InSnZr (Cmcm, #63), (001) surface, 4.2 Å film; LDA (remark: doubtful); density of states within about 0.2 eV of the Fermi energy 0.481 states/eV per atom